Relaxed structures from a DFT study of HMe-amd adsorbed on Co/Si-terminated CoSi2(110)

They can include metastable forms and reference structures, such as a clean host or a free molecule. Learned potentials proposed many of the starting structures, and made any amorphous part.

A slab (C4Co30H10N2Si60), relaxed in rev-vdW-DF2 with the first 54 atoms held:
106
Lattice="11.3475 0 0 -3.7825 10.6985 0 0 0 25" pbc="T T F"
Co 0 0 6
Si 6.935 0.446 6
Si 9.456 1.337 6
Co 5.043 1.783 6
Si 0.63 2.229 6
Si 3.152 3.12 6
Co -1.261 3.566 6
Si 5.674 4.012 6
Si 8.195 4.904 6
Co 3.783 5.349 6
Si -0.63 5.795 6
Si 1.891 6.687 6
Co -2.522 7.132 6
Si 4.413 7.578 6
Si 6.935 8.47 6
Co 2.522 8.915 6
Si -1.891 9.361 6
Si 0.63 10.253 6
Si 1.261 0.446 7.891
Co 8.195 0.892 7.891
Si 3.783 1.337 7.891
Si 6.304 2.229 7.891
Co 1.891 2.675 7.891
Si 8.826 3.12 7.891
Si 0 4.012 7.891
Co 6.935 4.458 7.891
Si 2.522 4.904 7.891
Si 5.043 5.795 7.891
Co 0.63 6.241 7.891
Si 7.565 6.687 7.891
Si -1.261 7.578 7.891
Co 5.674 8.024 7.891
Si 1.261 8.47 7.891
Si 3.782 9.361 7.891
Co -0.63 9.807 7.891
Si 6.304 10.253 7.891
Co 0 0 9.783
Si 6.935 0.446 9.783
Si 9.456 1.337 9.783
Co 5.043 1.783 9.783
Si 0.63 2.229 9.783
Si 3.152 3.12 9.783
Co -1.261 3.566 9.783
Si 5.674 4.012 9.783
Si 8.195 4.904 9.783
Co 3.783 5.349 9.783
Si -0.63 5.795 9.783
Si 1.891 6.687 9.783
Co -2.522 7.132 9.783
Si 4.413 7.578 9.783
Si 6.935 8.47 9.783
Co 2.522 8.915 9.783
Si -1.891 9.361 9.783
Si 0.63 10.253 9.783
Co 1.851 2.682 11.592
Co 6.938 4.454 11.598
Co 0.629 6.219 11.618
Co 5.689 7.995 11.642
Si 1.249 8.415 11.618
Si 3.82 9.326 11.635
Si 1.247 0.461 11.697
Si 3.763 1.387 11.699
Si 6.234 2.274 11.749
Si 8.826 3.156 11.693
Si -0.033 4.005 11.713
Si 2.531 4.902 11.682
Si 5.034 5.765 11.694
Si 7.59 6.666 11.701
Si -1.257 7.563 11.689
Si 6.294 10.232 11.671
Co 8.156 0.908 11.75
Co -0.586 9.843 11.796
Si 6.838 0.369 13.447
Si 9.583 1.41 13.44
Co 2.504 8.855 13.445
Si 2.923 3.176 13.536
Si -0.549 5.833 13.543
Si 1.908 6.639 13.545
Si 4.389 7.533 13.521
Si 6.917 8.439 13.545
Si -2.005 9.273 13.462
Co 7.542 10.679 13.544
Si 0.649 2.257 13.588
Co 10.064 3.618 13.591
Si 5.79 4.111 13.57
Si 8.1 4.849 13.603
Co 3.796 5.279 13.581
Co 8.84 7.064 13.576
Si 0.75 10.279 13.597
Co 4.913 1.997 13.692
N 4.429 0.662 15.138
N 6.885 0.909 15.332
H 7.547 1.704 15.366
C 5.522 1.52 15.47
H 2.449 0.086 15.565
C 3.266 0.641 16.044
H 4.513 10.238 16.096
H 2.895 1.652 16.264
H 2.807 9.74 16.267
C 3.501 10.588 16.341
H 4.516 3.034 16.636
C 5.407 2.397 16.692
H 6.277 3.068 16.736
H 3.543 0.13 16.98
H 7.264 0.322 17.351
H 5.363 1.816 17.631

A slab (C4Co30H10N2Si60), relaxed in rev-vdW-DF2 with the first 54 atoms held:
106
Lattice="11.3475 0 0 -3.7825 10.6985 0 0 0 25" pbc="T T F"
Co 0 0 6
Si 6.935 0.446 6
Si 9.456 1.337 6
Co 5.043 1.783 6
Si 0.63 2.229 6
Si 3.152 3.12 6
Co -1.261 3.566 6
Si 5.674 4.012 6
Si 8.195 4.904 6
Co 3.783 5.349 6
Si -0.63 5.795 6
Si 1.891 6.687 6
Co -2.522 7.132 6
Si 4.413 7.578 6
Si 6.935 8.47 6
Co 2.522 8.915 6
Si -1.891 9.361 6
Si 0.63 10.253 6
Si 1.261 0.446 7.891
Co 8.195 0.892 7.891
Si 3.783 1.337 7.891
Si 6.304 2.229 7.891
Co 1.891 2.675 7.891
Si 8.826 3.12 7.891
Si 0 4.012 7.891
Co 6.935 4.458 7.891
Si 2.522 4.904 7.891
Si 5.043 5.795 7.891
Co 0.63 6.241 7.891
Si 7.565 6.687 7.891
Si -1.261 7.578 7.891
Co 5.674 8.024 7.891
Si 1.261 8.47 7.891
Si 3.782 9.361 7.891
Co -0.63 9.807 7.891
Si 6.304 10.253 7.891
Co 0 0 9.783
Si 6.935 0.446 9.783
Si 9.456 1.337 9.783
Co 5.043 1.783 9.783
Si 0.63 2.229 9.783
Si 3.152 3.12 9.783
Co -1.261 3.566 9.783
Si 5.674 4.012 9.783
Si 8.195 4.904 9.783
Co 3.783 5.349 9.783
Si -0.63 5.795 9.783
Si 1.891 6.687 9.783
Co -2.522 7.132 9.783
Si 4.413 7.578 9.783
Si 6.935 8.47 9.783
Co 2.522 8.915 9.783
Si -1.891 9.361 9.783
Si 0.63 10.253 9.783
Co 1.854 2.636 11.596
Co 7.01 4.462 11.623
Co 5.612 7.995 11.615
Co -0.586 9.857 11.598
Si 1.256 0.392 11.673
Co 8.205 0.902 11.679
Si 3.801 1.386 11.712
Si 6.318 2.265 11.691
Si -0.003 4.005 11.708
Si 2.515 4.847 11.707
Si 5.071 5.744 11.675
Si 7.53 6.708 11.661
Si -1.257 7.663 11.661
Si 1.265 8.478 11.697
Si 3.777 9.372 11.67
Si 6.292 10.209 11.684
Si 8.894 3.13 11.759
Co 0.623 6.24 11.78
Si 6.859 0.531 13.548
Si 9.554 1.286 13.54
Si 0.663 2.027 13.511
Co 3.927 5.083 13.517
Si -0.856 5.987 13.495
Co 8.662 7.427 13.482
Co 2.56 8.945 13.5
Co 5.02 1.99 13.578
Si 2.925 2.985 13.625
Co -1.143 3.559 13.649
Si 8.219 5.027 13.578
Si 2.007 6.578 13.587
Si 4.369 7.424 13.588
Si -1.646 9.474 13.6
Si 0.666 10.344 13.553
Co 7.607 10.451 13.554
Si 5.988 4.09 13.667
Si 6.591 8.38 13.68
N 1.301 6.242 15.177
H 0.792 3.957 15.272
C -0.078 5.832 15.262
N -0.182 4.283 15.367
H 3.13 6.529 16.172
H -0.811 7.621 16.173
H -1.928 6.251 16.33
C 2.09 6.269 16.41
C -0.867 6.538 16.356
H -0.621 2.596 16.53
C -0.742 3.686 16.6
H 9.533 3.907 16.671
H 2.105 5.28 16.905
H 1.705 7.016 17.124
H -0.477 6.334 17.365
H -0.23 4.049 17.506

A slab (C4Co30H10N2Si60), relaxed in rev-vdW-DF2 with the first 54 atoms held:
106
Lattice="11.3475 0 0 -3.7825 10.6985 0 0 0 25" pbc="T T F"
Co 0 0 6
Si 6.935 0.446 6
Si 9.456 1.337 6
Co 5.043 1.783 6
Si 0.63 2.229 6
Si 3.152 3.12 6
Co -1.261 3.566 6
Si 5.674 4.012 6
Si 8.195 4.904 6
Co 3.783 5.349 6
Si -0.63 5.795 6
Si 1.891 6.687 6
Co -2.522 7.132 6
Si 4.413 7.578 6
Si 6.935 8.47 6
Co 2.522 8.915 6
Si -1.891 9.361 6
Si 0.63 10.253 6
Si 1.261 0.446 7.891
Co 8.195 0.892 7.891
Si 3.783 1.337 7.891
Si 6.304 2.229 7.891
Co 1.891 2.675 7.891
Si 8.826 3.12 7.891
Si 0 4.012 7.891
Co 6.935 4.458 7.891
Si 2.522 4.904 7.891
Si 5.043 5.795 7.891
Co 0.63 6.241 7.891
Si 7.565 6.687 7.891
Si -1.261 7.578 7.891
Co 5.674 8.024 7.891
Si 1.261 8.47 7.891
Si 3.782 9.361 7.891
Co -0.63 9.807 7.891
Si 6.304 10.253 7.891
Co 0 0 9.783
Si 6.935 0.446 9.783
Si 9.456 1.337 9.783
Co 5.043 1.783 9.783
Si 0.63 2.229 9.783
Si 3.152 3.12 9.783
Co -1.261 3.566 9.783
Si 5.674 4.012 9.783
Si 8.195 4.904 9.783
Co 3.783 5.349 9.783
Si -0.63 5.795 9.783
Si 1.891 6.687 9.783
Co -2.522 7.132 9.783
Si 4.413 7.578 9.783
Si 6.935 8.47 9.783
Co 2.522 8.915 9.783
Si -1.891 9.361 9.783
Si 0.63 10.253 9.783
Co 1.861 2.668 11.626
Co 6.911 4.426 11.592
Co 0.677 6.25 11.603
Si -1.213 7.572 11.649
Si 1.226 8.492 11.645
Co -0.685 9.823 11.632
Co 8.22 0.906 11.703
Si 3.754 1.344 11.693
Si 6.263 2.225 11.708
Si 8.82 3.171 11.663
Si 0.007 4.04 11.679
Si 2.534 4.889 11.687
Si 5.043 5.784 11.708
Si 7.59 6.615 11.668
Si 3.789 9.36 11.697
Si 6.318 10.245 11.713
Si 1.198 0.445 11.758
Co 5.706 8.017 11.777
Si 9.547 1.533 13.427
Si 6.794 0.446 13.457
Co -1.294 3.771 13.546
Co 3.777 5.284 13.53
Co -2.321 6.882 13.483
Si 7.187 8.315 13.482
Co 2.4 8.947 13.48
Co 4.962 1.819 13.579
Si 0.618 2.308 13.596
Si 3.021 3.085 13.581
Si 5.707 4.03 13.567
Si 8.011 4.821 13.587
Si 1.953 6.686 13.586
Si 4.371 7.645 13.601
Si -1.849 9.248 13.567
Si 0.523 10.285 13.573
Co 11.26 0.02 13.661
Si -0.288 5.851 13.675
N 5.045 8.127 15.18
C 6.451 8.425 15.279
N 6.779 9.941 15.486
H 4.828 10.646 15.866
H 7.685 9.946 15.972
H 3.244 7.644 16.145
H 6.996 6.549 16.209
H 8.262 7.789 16.298
C 5.824 10.689 16.329
H 9.926 1.039 16.385
C 7.175 7.625 16.358
C 4.302 7.789 16.403
H 4.668 6.857 16.867
H 4.352 8.596 17.149
H 5.77 10.273 17.349
H 6.837 7.899 17.372

A slab (C4Co30H10N2Si60), relaxed in rev-vdW-DF2 with the first 54 atoms held:
106
Lattice="11.3475 0 0 -3.7825 10.6985 0 0 0 25" pbc="T T F"
Co 0 0 6
Si 6.935 0.446 6
Si 9.456 1.337 6
Co 5.043 1.783 6
Si 0.63 2.229 6
Si 3.152 3.12 6
Co -1.261 3.566 6
Si 5.674 4.012 6
Si 8.195 4.904 6
Co 3.783 5.349 6
Si -0.63 5.795 6
Si 1.891 6.687 6
Co -2.522 7.132 6
Si 4.413 7.578 6
Si 6.935 8.47 6
Co 2.522 8.915 6
Si -1.891 9.361 6
Si 0.63 10.253 6
Si 1.261 0.446 7.891
Co 8.195 0.892 7.891
Si 3.783 1.337 7.891
Si 6.304 2.229 7.891
Co 1.891 2.675 7.891
Si 8.826 3.12 7.891
Si 0 4.012 7.891
Co 6.935 4.458 7.891
Si 2.522 4.904 7.891
Si 5.043 5.795 7.891
Co 0.63 6.241 7.891
Si 7.565 6.687 7.891
Si -1.261 7.578 7.891
Co 5.674 8.024 7.891
Si 1.261 8.47 7.891
Si 3.782 9.361 7.891
Co -0.63 9.807 7.891
Si 6.304 10.253 7.891
Co 0 0 9.783
Si 6.935 0.446 9.783
Si 9.456 1.337 9.783
Co 5.043 1.783 9.783
Si 0.63 2.229 9.783
Si 3.152 3.12 9.783
Co -1.261 3.566 9.783
Si 5.674 4.012 9.783
Si 8.195 4.904 9.783
Co 3.783 5.349 9.783
Si -0.63 5.795 9.783
Si 1.891 6.687 9.783
Co -2.522 7.132 9.783
Si 4.413 7.578 9.783
Si 6.935 8.47 9.783
Co 2.522 8.915 9.783
Si -1.891 9.361 9.783
Si 0.63 10.253 9.783
Co 8.189 0.875 11.615
Co 1.913 2.666 11.609
Co 5.646 8.032 11.622
Co -0.628 9.823 11.62
Si 1.247 0.444 11.688
Si 3.804 1.341 11.71
Si 6.3 2.207 11.703
Si 8.861 3.067 11.672
Si 0.011 3.972 11.691
Si 2.534 4.889 11.695
Si 5.02 5.806 11.702
Co 0.629 6.247 11.715
Si 7.54 6.716 11.669
Si -1.295 7.619 11.685
Si 1.264 8.494 11.697
Si 3.752 9.363 11.713
Si 6.31 10.264 11.683
Co 6.943 4.465 11.752
Si 0.737 2.193 13.538
Si 5.575 3.947 13.493
Si 8.305 4.863 13.474
Si -0.687 5.823 13.47
Si 1.966 6.74 13.496
Si 6.847 8.527 13.519
Si -1.885 9.391 13.523
Co 11.332 0.014 13.565
Si 7.008 0.482 13.573
Si 9.402 1.285 13.553
Co 5.05 1.732 13.591
Si 3.106 3.084 13.586
Co -1.224 3.495 13.575
Co 3.769 5.341 13.576
Co 8.741 7.22 13.553
Si 4.426 7.598 13.561
Co 2.502 8.958 13.591
Si 0.555 10.205 13.553
N 8.601 5.818 15.043
C -1.301 5.602 15.365
N -1.021 4.127 15.535
H -0.012 4.049 15.722
H 6.642 6.134 15.714
C 7.652 6.074 16.142
H 8.535 3.326 16.322
H -0.972 7.524 16.273
C -0.791 6.463 16.499
H 9.998 2.375 16.639
C 9.595 3.395 16.594
H 0.296 6.327 16.605
H 7.874 7.038 16.625
H 7.669 5.277 16.902
H -1.268 6.223 17.464
H 9.705 3.875 17.581

A slab (C4Co30H10N2Si60), relaxed in rev-vdW-DF2 with the first 54 atoms held:
106
Lattice="11.3475 0 0 -3.7825 10.6985 0 0 0 25" pbc="T T F"
Co 0 0 6
Si 6.935 0.446 6
Si 9.456 1.337 6
Co 5.043 1.783 6
Si 0.63 2.229 6
Si 3.152 3.12 6
Co -1.261 3.566 6
Si 5.674 4.012 6
Si 8.195 4.904 6
Co 3.783 5.349 6
Si -0.63 5.795 6
Si 1.891 6.687 6
Co -2.522 7.132 6
Si 4.413 7.578 6
Si 6.935 8.47 6
Co 2.522 8.915 6
Si -1.891 9.361 6
Si 0.63 10.253 6
Si 1.261 0.446 7.891
Co 8.195 0.892 7.891
Si 3.783 1.337 7.891
Si 6.304 2.229 7.891
Co 1.891 2.675 7.891
Si 8.826 3.12 7.891
Si 0 4.012 7.891
Co 6.935 4.458 7.891
Si 2.522 4.904 7.891
Si 5.043 5.795 7.891
Co 0.63 6.241 7.891
Si 7.565 6.687 7.891
Si -1.261 7.578 7.891
Co 5.674 8.024 7.891
Si 1.261 8.47 7.891
Si 3.782 9.361 7.891
Co -0.63 9.807 7.891
Si 6.304 10.253 7.891
Co 0 0 9.783
Si 6.935 0.446 9.783
Si 9.456 1.337 9.783
Co 5.043 1.783 9.783
Si 0.63 2.229 9.783
Si 3.152 3.12 9.783
Co -1.261 3.566 9.783
Si 5.674 4.012 9.783
Si 8.195 4.904 9.783
Co 3.783 5.349 9.783
Si -0.63 5.795 9.783
Si 1.891 6.687 9.783
Co -2.522 7.132 9.783
Si 4.413 7.578 9.783
Si 6.935 8.47 9.783
Co 2.522 8.915 9.783
Si -1.891 9.361 9.783
Si 0.63 10.253 9.783
Co 1.916 2.663 11.612
Co 0.628 6.239 11.616
Co -0.617 9.833 11.608
Si 1.261 0.446 11.695
Co 8.173 0.899 11.678
Si 8.835 3.129 11.686
Si 0.012 4.001 11.687
Co 6.919 4.441 11.664
Si 2.524 4.903 11.686
Si 5.029 5.793 11.687
Si 7.578 6.677 11.685
Si -1.258 7.597 11.685
Co 5.676 8.023 11.679
Si 1.261 8.468 11.685
Si 3.771 9.352 11.684
Si 6.309 10.262 11.684
Si 3.835 1.356 11.789
Si 6.251 2.216 11.758
Si 6.9 0.406 13.501
Si 9.526 1.349 13.491
Si 5.647 4.032 13.516
Si 8.241 4.925 13.509
Si -0.579 5.811 13.547
Si 1.847 6.665 13.549
Co -2.5 7.141 13.548
Si 4.342 7.555 13.503
Si 7.004 8.495 13.488
Co 0.023 0.009 13.559
Si 0.692 2.262 13.573
Si 3.061 3.128 13.556
Co -1.247 3.568 13.553
Co 3.768 5.331 13.559
Co 2.498 8.915 13.558
Si -1.823 9.383 13.574
Si 0.561 10.185 13.558
Co 5.049 1.786 13.816
H 7.157 2.553 15.195
H 2.903 1.139 15.643
N 4.921 1.707 15.817
N 7.086 2.435 16.211
H 8.998 3.201 16.313
C 3.664 1.247 16.421
C 5.893 1.996 16.661
H 3.785 0.262 16.905
C 8.229 2.841 17.009
H 3.282 1.963 17.168
H 8.654 1.999 17.578
H 7.982 3.662 17.7
C 5.721 1.849 18.148
H 5.341 0.849 18.393
H 4.983 2.576 18.519
H 6.659 2.007 18.686
